Computed values

Calculations on Li3SbS4 in No. 215 (+1% biaxial strain in the (001) plane, other dimensions held) with HSE06 yield a calculated bandgap energy of 2.30 eV. Calculations on Cs2O8IBr in No. 119 with HSE06 yield a calculated bandgap energy of 4.64 eV. With optB88-vdW, we obtain for ZrNbP in No. 139 a calculated bandgap energy of 0.00 eV. With vdW-DF2, we obtain for ScNi in No. 221 a calculated bandgap energy of 0.00 eV.